| crystal | symmetry | case | lab value | method | remark | result |
|---|---|---|---|---|---|---|
| monoclinic Cd₂Sn₂As₂BiSb | C2 | - | - | SevenNet-l3i5+D3(BJ) (machine-learned potential) | without LO-TO splitting | highest-frequency Γ mode without LO–TO splitting 198 1/cm |
| cubic Ba₂GaNbO₆ | Fm3̄m | - | - | HISS | - | calculated direct band gap 5.572 eV |
| YSc2InN4 | Cmmm | +1% biaxial strain in the (001) plane | - | sX-LDA | - | calculated direct band gap 1.606 eV; strain energy E_s 3.175 meV atom⁻¹; mean in-plane stress (negative in compression) 4.481 GPa |
| monoclinic AgBi₂PO₆ | P2/m | - | - | LDA | - | maximum zone-centre phonon frequency ω_max of the modelled cell 608.4 1/cm |
| tetragonal ZrAu | P4/nmm | - | - | r2SCAN-L | - | density of states within about 0.4 eV of the Fermi energy 0.534 states/eV per atom |
| trigonal YAgSe₂ | P3m1 | - | YAgSe2 (orthorhombic, AgErSe2 type, P212121): density 5.79 g/cm³ (X-ray density) | PBEsol | - | crystallographic density D_x 5.834 g/cm3; mean NN distance 2.642 angstrom; lattice parameter a 4.168 angstrom; c lattice constant 6.710 angstrom; mean radius of the first coordination shell around the selenium site 2.761 angstrom |
| tetragonal La₂Ru₄ZnSi₃ | P4̄m2 | - | - | MS1 | - | calculated band gap E_g 0.0 eV |
| monoclinic BaNb₂O₆ | C2/m | - | - | HSE06+BSE | - | lowest direct exciton binding energy 1.205 eV; energy of the first bright exciton 4.420 eV; n_BSE(589 nm) 2.061 |